Calculations on mobile electrons in MgP2 [No. 96] with HSE06 + spin-orbit coupling yield a (PF/τ)_max (300 K) of 6.1 ×10¹⁰ W/(m K² s), a (PF/τ)_max (600 K) of 14 ×10¹⁰ W/(m K² s) and a (PF/τ)_max (900 K) of 23 ×10¹⁰ W/(m K² s).
With r2SCAN + spin-orbit coupling, we obtain for mobile electrons in Pd2As [No. 36] (remark: The undoped crystal's own electrons and holes change the coefficient by 10 μV/K or more up to 10²¹ per cm³ at 300 K, up to 10²¹ at 600 K and up to 10²¹ at 900 K, and the second set's often at heavier doping and lower temperature too. Those values hang on the overlap, and on giving electrons and holes the same relaxation time. r2SCAN can close a real gap. HSE06 gives these bands no gap) a (PF/τ)_max (300 K) of 1.1 ×10¹⁰ W/(m K² s) and a (PF/τ)_max (600 K) of 0.60 ×10¹⁰ W/(m K² s).
With r2SCAN + spin-orbit coupling, we obtain for mobile electrons in BaCaGe [No. 62] (remark: The undoped crystal's own electrons and holes change the coefficient by 10 μV/K or more up to 10¹⁸ per cm³ at 600 K and up to 10¹⁹ at 900 K, and the second set's often at heavier doping and lower temperature too. Those values hang on the gap, and on giving electrons and holes the same relaxation time. r2SCAN usually makes a gap too narrow. HSE06 gives these bands a gap of 0.68 eV) a (PF/τ)_max (600 K) of 10 ×10¹⁰ W/(m K² s) and a (PF/τ)_max (900 K) of 18 ×10¹⁰ W/(m K² s).
With r2SCAN + spin-orbit coupling, we obtain for holes in Bi3AsSe3 [P21/m] (remark: The undoped crystal's own electrons and holes change the coefficient by 10 μV/K or more up to 10¹⁹ per cm³ at 300 K, up to 10²⁰ at 600 K and up to 10²⁰ at 900 K, and the second set's often at heavier doping and lower temperature too. Those values, of which some even have their sign reversed, hang on the gap, and on giving electrons and holes the same relaxation time. r2SCAN usually makes a gap too narrow. HSE06 gives these bands a gap of 0.04 eV) a (PF/τ)_max (300 K) of 11 ×10¹⁰ W/(m K² s), a (PF/τ)_max (600 K) of 35 ×10¹⁰ W/(m K² s) and a (PF/τ)_max (900 K) of 57 ×10¹⁰ W/(m K² s).
With r2SCAN + spin-orbit coupling, we obtain for holes in Ba4P2O [Cmce] (remark: The undoped crystal's own electrons and holes change the coefficient by 10 μV/K or more up to 10¹⁸ per cm³ at 900 K, and the second set's often at heavier doping and lower temperature too. Those values hang on the gap, and on giving electrons and holes the same relaxation time. r2SCAN usually makes a gap too narrow. HSE06 gives these bands a gap of 1.58 eV) a (PF/τ)_max (900 K) of 35 ×10¹⁰ W/(m K² s).
With HSE06 + spin-orbit coupling, we obtain for valence-band holes in La2Cu2O2TeSe [No. 99] a highest power factor normalised by the relaxation time at room temperature with a Seebeck coefficient of magnitude no less than 100 microvolts per K of 4.4 ×10¹⁰ W/(m K² s).
With r2SCAN + spin-orbit coupling, we obtain for valence-band holes in Bi4Te5S [No. 8] (remark: The undoped crystal's own electrons and holes change the coefficient by 10 μV/K or more up to 10¹⁹ per cm³ at 300 K, up to 10²⁰ at 600 K and up to 10²⁰ at 900 K, and the second set's often at heavier doping and lower temperature too. Those values hang on the gap, and on giving electrons and holes the same relaxation time. r2SCAN usually makes a gap too narrow. HSE06 gives these bands a gap of 0.04 eV) a (PF/τ)_max (600 K) of 28 ×10¹⁰ W/(m K² s) and a (PF/τ)_max (900 K) of 42 ×10¹⁰ W/(m K² s).
With HSE06 + spin-orbit coupling, we obtain for valence-band holes in Rb2KInF6 [No. 225] a (PF/τ)_max (300 K) of 37 ×10¹⁰ W/(m K² s), a (PF/τ)_max (600 K) of 41 ×10¹⁰ W/(m K² s) and a (PF/τ)_max (900 K) of 37 ×10¹⁰ W/(m K² s).
With HSE06 + spin-orbit coupling, we obtain for valence-band holes in Ca2Bi2Se5 [No. 164] a (PF/τ)_max (900 K) of 9.9 ×10¹⁰ W/(m K² s).
With HSE06 + spin-orbit coupling, we obtain for electrons in KCrO3Cl [P21/c] (remark: The electrons are so heavy that they may hop rather than move in bands, which the calculation assumes) a (PF/τ)_max (600 K) of 5.5 ×10¹⁰ W/(m K² s) and a (PF/τ)_max (900 K) of 5.0 ×10¹⁰ W/(m K² s).
With r2SCAN + spin-orbit coupling, we obtain for mobile electrons in Nb(S2)(P2S6) [No. 64] a (PF/τ)_max (300 K) of 5.1 ×10¹⁰ W/(m K² s), a (PF/τ)_max (600 K) of 7.8 ×10¹⁰ W/(m K² s) and a (PF/τ)_max (900 K) of 9.2 ×10¹⁰ W/(m K² s).
With HSE06 + spin-orbit coupling, we obtain for valence-band holes in Cu3AsO4 [No. 121] a (PF/τ)_max (300 K) of 20 ×10¹⁰ W/(m K² s), a (PF/τ)_max (600 K) of 25 ×10¹⁰ W/(m K² s) and a (PF/τ)_max (900 K) of 22 ×10¹⁰ W/(m K² s).
Calculations on valence-band holes in Bi4GeTe6S [No. 164] with HSE06 + spin-orbit coupling yield a (PF/τ)_max (300 K) of 7.6 ×10¹⁰ W/(m K² s), a (PF/τ)_max (600 K) of 12 ×10¹⁰ W/(m K² s) and a (PF/τ)_max (900 K) of 16 ×10¹⁰ W/(m K² s).
With HSE06 + spin-orbit coupling, we obtain for valence-band holes in SrP8N14 [No. 63] a (PF/τ)_max (300 K) of 5.1 ×10¹⁰ W/(m K² s), a (PF/τ)_max (600 K) of 7.7 ×10¹⁰ W/(m K² s) and a (PF/τ)_max (900 K) of 8.7 ×10¹⁰ W/(m K² s).
Calculations on mobile electrons in KB21H18 [No. 5] with r2SCAN + spin-orbit coupling yield a (PF/τ)_max (300 K) of 8.2 ×10¹⁰ W/(m K² s), a (PF/τ)_max (600 K) of 6.9 ×10¹⁰ W/(m K² s) and a (PF/τ)_max (900 K) of 5.9 ×10¹⁰ W/(m K² s).
Calculations on valence-band holes in BiSb3Te3S3 [No. 8] with HSE06 + spin-orbit coupling yield a highest power factor normalised by the relaxation time at 600 K with a Seebeck coefficient of magnitude no less than 100 microvolts per K of 24 ×10¹⁰ W/(m K² s).